Calculated properties

GaZnMn₂ (Fm3̄m, cubic), Fe on the Mn site, 1-in-16 replacement by GGA-PBEsol → a-axis length 5.833 angstrom, avg. dopant–NN distance (8 neighbors) 2.501 angstrom, change in cell volume per atom -0.330 %
Sn₂In₃NiY₃ (P6̄2m, hexagonal) by r²SCAN → a-axis length 7.566 angstrom, lattice parameter c 4.327 angstrom, density 7.023 g/cm³, average nearest-neighbor distance ⟨dNN⟩ 2.869 angstrom, smallest interatomic separation 2.779 angstrom
Ti₃Hf₃C₂N₄ (P4mm, tetragonal), Se on the N site (site 3 of 4), 1-in-16 replacement by r²SCAN → a-axis length 3.148 angstrom, lattice parameter c 13.60 angstrom, avg. dopant–NN distance (6 neighbors) 2.497 angstrom, change in cell volume per atom 2.979 %
ordered In₀.₇₅Al₀.₂₅Sb (P3m1, trigonal) by r²SCAN → a-axis length 4.554 angstrom, lattice parameter c 15.01 angstrom
GaIn₅N₄Sb₂ (Cm, monoclinic), As on the N site (site 3 of 4), As doping level: 8.33% by r²SCAN → a-axis length 14.57 angstrom, lattice constant b 3.870 angstrom, lattice parameter c 9.026 angstrom, avg. dopant–NN distance (4 neighbors) 2.587 angstrom, change in cell volume per atom 3.684 %
AgNCO (Cmcm), Cr substituting for Ag, 1 in 8 by r2SCAN+rVV10 → a-axis length 3.390 angstrom, lattice constant b 10.91 angstrom, lattice parameter c 6.044 angstrom, avg. dopant–NN distance (2 neighbors) 2.161 angstrom, change in cell volume per atom -3.262 %
In₁₄Ni₃Pd₃ (R3m, rhombohedral), Pt on the Ni site, 1-in-6 replacement by r²SCAN → a-axis length 13.25 angstrom, lattice parameter c 8.111 angstrom, avg. dopant–NN distance (9 neighbors) 2.797 angstrom, change in cell volume per atom 0.861 %
Ag₂Te₂Se (P1̄, triclinic) by GGA-PBEsol → a-axis length 4.108 angstrom, lattice constant b 4.136 angstrom, lattice parameter c 8.872 angstrom
SrBa₂Cl₆ (P6̄2m, hexagonal), S on the Cl site (12-fold site), S doping level: 2.78% by HSE06 → a-axis length 8.058 angstrom, lattice parameter c 4.509 angstrom, avg. dopant–NN distance (12 neighbors) 3.410 angstrom, change in cell volume per atom 0.236 %
Al₆C₃N₂ (R3̄m, rhombohedral), Sn on the Al site (next to 1 C and 3 N), 1-in-24 replacement by r²SCAN → a-axis length 3.275 angstrom, lattice parameter c 40.33 angstrom, avg. dopant–NN distance (4 neighbors) 2.115 angstrom, change in cell volume per atom 1.325 %
RhIrFeV (I4̄m2, tetragonal), Mo on the Fe site, 1-in-8 replacement by GGA-PBEsol (remark: doubtful) → a-axis length 3.796 angstrom, lattice parameter c 7.219 angstrom, avg. dopant–NN distance (12 neighbors) 2.676 angstrom, change in cell volume per atom 1.082 %
InMn₄Nb (F4̄3m, cubic), Ge on the In site, 1-in-4 replacement by GGA-PBEsol → a-axis length 6.750 angstrom, avg. dopant–NN distance (16 neighbors) 2.800 angstrom, change in cell volume per atom -1.452 %